First-principles data

We ran TPSS on Pb2Cd2SnS5 in R3m (remark: doubtful) and found that its CBM effective mass is 0.17 mₑ.

We ran PBE+D3(BJ) on InAuSe in Cmme (remark: doubtful: it relaxed to a cell whose proportions differ from the given one's by over 8%) and found that its average DOS within approximately ±0.2 eV of the Fermi level is 0.227 states/eV per atom.

When α-Fe is calculated with r2SCAN meta-GGA, the C$_{12}$ is 155.7 GPa, the C$_{44}$ is 98.07 GPa and the maximum local spin moment is 2.694 Bohr magnetons. When it is measured, the C12 is 135 GPa (single crystal, 293 K), the C44 is 116 GPa (bcc, 250 K) and the ordered moment is 2.18 μB (for Fe, spin moment, 3d plus 4s, neutron diffraction).

When scheelite HfGeO$_{4}$ is calculated with HSE06@PBE, the theoretical electronic band gap is 5.94 eV.

We ran r2SCAN meta-GGA on In$_{2}$ScAlN$_{4}$ in Cm (uniaxial [100] strain of -1%) and found that its lattice constant a is 12.34 Å, its length of lattice vector b is 3.421 Å, its length of lattice vector c is 5.924 Å, its theoretical density is 5.351 g/cm3, its mean distance to the closest neighbouring atom is 2.008 Å and its shortest Sc nearest-neighbour distance is 2.049 Å.

When HfZrGe$_{2}$O$_{8}$ in P2 is calculated with DFT (PBE), the formation enthalpy is -2.47 eV/atom.

When ordered Sn$_{0.4}$Ge$_{0.3}$Si$_{0.3}$ in R3m is calculated with DFT (PBEsol), the V/N is 26.4 Å³ per atom.

When AgCuHgI4 in P222 (+2.4% biaxial strain in the (100) plane, other dimensions held) is calculated with DFT (PBE), the mean distance to the closest neighbouring atom is 2.721 Å, the shortest Cu nearest-neighbour distance is 2.650 Å and the longest Cu bond length in the first coordination shell is 2.650 Å.

We ran DFT (PBEsol) on lithium niobate-type TiFeO$_{3}$ and found that its maximum local spin moment is 3.372 Bohr magnetons. When TiFeO3 (R-3) is measured, the ordered moment is 4 μB (for Fe, approximate, neutron diffraction).

We ran DFT (PBE) on an atomically thin sheet of PbO and found that its VBM depth below vacuum is 4.52 eV.

When FeCoB$_{2}$ in Pmn2$_{1}$ ((001) plane strained biaxially by -0.75%) is calculated with PET-OMat-S (machine-learned potential), the V/N is 7.8 Å³ per atom.

When ordered Ta$_{0.5}$Nb$_{0.5}$Ru in P4/mmm ((001) plane strained biaxially by -1.2%) is calculated with PET-OMat-S (machine-learned potential), the V/N is 16.0 Å³ per atom.

When Mg$_{3}$Zr$_{2}$O$_{7}$ in Cmc2$_{1}$ is calculated with rigid-ion Morse (force field), the lowest optical phonon frequency at Γ (imaginary shown as negative) is -25.07 cm-1.

We ran optB88-vdW on HfSn$_{3}$O$_{8}$ in Cmmm and found that its theoretical minimum direct band gap is 1.947 eV.

We ran r2SCAN meta-GGA on GePb$_{2}$O$_{6}$ in C222 and found that its CBM effective mass is 0.34 mₑ.

When Mn$_{2}$Fe$_{4}$HgGe in R$\bar{3}$m is calculated with SevenNet-l3i5 (machine-learned potential) (remark: not the ground state; doubtful: it relaxed to a cell whose proportions differ from the given one's by over 8%), the C$_{44}$ is 57.36 GPa, the Hill-averaged Poisson ratio is 0.398, the longitudinal sound velocity v$_{l}$ (polycrystalline) is 4.630 km s⁻¹, the polycrystalline shear wave velocity is 1.903 km s⁻¹ and the elastic-constant Debye temperature T$_{D}$ is 272.4 K.

We ran PET-OMat-S (machine-learned potential) on Ba2Pd4PSb3 in P4mm and found that its Hill-averaged shear modulus G$_{H}$ is 21.67 GPa, its VRH Young's modulus is 56.74 GPa, its C$_{11}$ is 108.0 GPa, its C$_{12}$ is 27.37 GPa, its C$_{13}$ is 39.37 GPa and its C$_{33}$ is 48.03 GPa.

When rhombohedral LaAlO$_{3}$ ((11$\bar{2}$0) plane strained biaxially by +3%) is calculated with DFT-LDA, the strain perpendicular to the (11$\bar{2}$0) plane is -1.835 %.

When Ge$_{7}$Si$_{5}$ in P3m1 ((10$\bar{1}$0) plane strained biaxially by +1.5%) is calculated with r2SCAN meta-GGA, the theoretical minimum direct band gap is 0.481 eV.

When Li2AuSb in F-43m (on the lattice of Li2AgSb) is calculated with r2SCAN meta-GGA, the mean distance to the closest neighbouring atom is 2.858 Å and the mean bond length between the Au site and its 8 nearest neighbours is 2.858 Å.

We ran DFT (PBEsol) on ZrMoSiGe in Pmm2 (same cell size and shape as ZrTiSiGe) and found that its theoretical electronic band gap is 0.00 eV.

We ran WC on SnHfSi$_{2}$O$_{8}$ in P2/m (ordering with Pm symmetry, 67% of pairs unlike) (remark: doubtful: it includes the strain energy of another functional's geometry) and found that its E − E(Pm order, 22% unlike pairs) is 3.557 meV/atom.

We ran HSE06@PBE on SnGeSi14 in P-42m (+3% uniaxial strain along [001]) and found that its theoretical electronic band gap is 0.77 eV.

We ran SevenNet-l3i5 (machine-learned potential) on ZB InAs ((110) plane strained biaxially by +1.5%) and found that its lowest optical phonon frequency at Γ (imaginary shown as negative) is 191.8 cm-1.